1. the gas-phase dissociation SnMe2Et⁻ → SnMeEt⁻ + CH3: ωB97M-V//ωB97X-D3(BJ) (remark: not checked against measurements) ΔE of dissociation at 0 K 2.51 eV
2. the gas-phase dissociation SeH(NCO)⁺ → Se(NCO)⁺ + H: ωB97M-V//ωB97X-D3(BJ) (remark: not checked against measurements) ΔE of dissociation at 0 K 2.88 eV
3. gas-phase dissociation InMe2(hfac)⁻ → InMe2 + hfac⁻, hfac: hexafluoroacetylacetonato: ωB97M-V//ωB97X-D3(BJ) (remark: not checked against measurements) ΔE of dissociation at 0 K 2.17 eV
4. gas-phase dissociation ZrF4(OMe2)⁺ (in loosely held pieces) → ZrF4 + Me2O⁺: ωB97M-V//ωB97X-D3(BJ) (remark: not checked against measurements) ΔE of dissociation at 0 K 0.28 eV
5. dissociation of BH(NH₂)⁺ into BH⁺ and NH₂ in the gas phase: ωB97M-V//ωB97X-D3(BJ) (remark: not checked against measurements) ΔE of dissociation at 0 K 7.97 eV
6. the gas-phase dissociation Rh(hfac)(CO)2⁻ → Rh(CO)2 + hfac⁻, hfac: hexafluoroacetylacetonato: ωB97M-V//ωB97X-D3(BJ) (remark: not checked against measurements) ΔE of dissociation at 0 K 2.12 eV
7. the gas-phase dissociation InMe(SMe)⁺ → InMe + SMe⁺: ωB97M-V//ωB97X-D3(BJ) (remark: not checked against measurements) ΔE of dissociation at 0 K 4.43 eV
8. the gas-phase dissociation TaO2F⁻ → TaO2 + F⁻: ωB97M-V//ωB97X-D3(BJ) (remark: not checked against measurements) ΔE of dissociation at 0 K 5.41 eV
9. GaFCl⁻(g) → GaCl⁻(g) + F(g): ωB97M-V//ωB97X-D3(BJ) (remark: not checked against measurements) ΔE of dissociation at 0 K 5.89 eV
10. gas-phase dissociation MoCp(allyl)⁻ → Mo(allyl) + Cp⁻: ωB97M-V//ωB97X-D3(BJ) (remark: not checked against measurements; a ground state's spin is unsure) ΔE of dissociation at 0 K 3.25 eV
11. gas-phase dissociation AsH2(OtBu)⁺ → AsH2 + OtBu⁺ (rearranged): ωB97M-V//ωB97X-D3(BJ) (remark: not checked against measurements; the ion is at best metastable) ΔE of dissociation at 0 K -0.12 eV
12. the gas-phase dissociation W(C2Me2)(CO)4⁻ → W(CO)4⁻ + MeC≡CMe, C2Me2: 2-butyne: ωB97M-V//ωB97X-D3(BJ) (remark: not checked against measurements) ΔE of dissociation at 0 K 1.54 eV
13. gas-phase dissociation MoCp(NH2)2⁻ → Mo(NH2)2 + Cp⁻: ωB97M-V//ωB97X-D3(BJ) (remark: not checked against measurements; a ground state's spin is unsure) ΔE of dissociation at 0 K 2.14 eV
14. gas-phase dissociation TaCpCl4⁺ → TaCl4 + Cp⁺: ωB97M-V//ωB97X-D3(BJ) (remark: not checked against measurements) ΔE of dissociation at 0 K 1.95 eV
15. dissociation of OsO₂F₂⁻ into OsOF₂ and O⁻ in the gas phase: ωB97M-V//ωB97X-D3(BJ) (remark: not checked against measurements) ΔE of dissociation at 0 K 6.00 eV
16. the gas-phase dissociation InMe2Ph⁺ → InMePh⁺ + CH3: ωB97M-V//ωB97X-D3(BJ) (remark: not checked against measurements) ΔE of dissociation at 0 K 0.48 eV
17. cleavage of free IrH₂⁺ into IrH and H with the charge retained on the H fragment: ωB97M-V//ωB97X-D3(BJ) (remark: not checked against measurements) ΔE of dissociation at 0 K 7.73 eV
18. OH⁺ formation by elimination of neutral AlH from gas-phase AlH(OH)⁺: ωB97M-V//ωB97X-D3(BJ) (remark: not checked against measurements) ΔE of dissociation at 0 K 9.90 eV
19. cleavage of free AsClBr₂⁺ into AsBr₂ and Cl with the charge retained on the Cl fragment: ωB97M-V//ωB97X-D3(BJ) (remark: not checked against measurements) ΔE of dissociation at 0 K 6.14 eV
20. the gas-phase dissociation InCl3(thf)⁺ → InCl3 + THF⁺, thf: tetrahydrofuran: ωB97M-V//ωB97X-D3(BJ) (remark: not checked against measurements) ΔE of dissociation at 0 K 0.46 eV
21. dissociation of CoO₂⁻ into CoO and O⁻ in the gas phase: ωB97M-V//ωB97X-D3(BJ) (remark: not checked against measurements) ΔE of dissociation at 0 K 5.05 eV
22. gas-phase dissociation HfCpBr2⁻ → HfBr2 + Cp⁻: ωB97M-V//ωB97X-D3(BJ) (remark: not checked against measurements; a ground state's spin is unsure; spin-contaminated) ΔE of dissociation at 0 K 3.64 eV
23. dissociation of WO₂Cl₂⁻ into WOCl₂ and O⁻ in the gas phase: ωB97M-V//ωB97X-D3(BJ) (remark: not checked against measurements; a ground state's spin is unsure) ΔE of dissociation at 0 K 7.69 eV
24. the gas-phase dissociation TaHF2⁻ → TaF2 + H⁻: ωB97M-V//ωB97X-D3(BJ) (remark: not checked against measurements; a ground state's spin is unsure) ΔE of dissociation at 0 K 3.32 eV
25. fragmentation [PN]⁺ → [P]⁺ + N (gas phase), parent molecule: phosphorus mononitride: ωB97M-V//ωB97X-D3(BJ) (remark: not checked against measurements) ΔE of dissociation at 0 K 4.68 eV
26. gas-phase dissociation PdCpF⁺ → PdCp + F⁺: ωB97M-V//ωB97X-D3(BJ) (remark: not checked against measurements; a structure keeps a stray imaginary mode) ΔE of dissociation at 0 K 13.10 eV
27. cleavage of free IrHF₃⁺ into IrF₃ and H with the charge retained on the H fragment: ωB97M-V//ωB97X-D3(BJ) (remark: not checked against measurements) ΔE of dissociation at 0 K 5.65 eV
28. cleavage of the free Au(CO) cation into Au⁺ and a neutral CO fragment: ωB97M-V//ωB97X-D3(BJ) (remark: not checked against measurements; unsure, as CCSD(T) disagrees) ΔE of dissociation at 0 K 2.02 eV
29. gas-phase dissociation CF3C≡CF⁺ → CF3CC⁺ (rearranged) + F, parent molecule: tetrafluoropropyne: ωB97M-V//ωB97X-D3(BJ) (remark: not checked against measurements) ΔE of dissociation at 0 K 4.11 eV
30. cleavage of free SiCl₃(O₂CH)⁺ into SiCl₂(O₂CH) and Cl with the charge retained on the Cl fragment: ωB97M-V//ωB97X-D3(BJ) (remark: not checked against measurements) ΔE of dissociation at 0 K 7.24 eV
31. the gas-phase dissociation SnMe(OH)⁻ → SnMe⁻ + OH: ωB97M-V//ωB97X-D3(BJ) (remark: not checked against measurements) ΔE of dissociation at 0 K 3.68 eV
32. the gas-phase dissociation iPr-fmd⁻ → (CH3)2CHNCNCH(CH3)2 + H⁻, parent molecule: the neutral radical of the N,N'-diisopropylformamidinato ligand: ωB97M-V//ωB97X-D3(BJ) (remark: not checked against measurements) ΔE of dissociation at 0 K 2.66 eV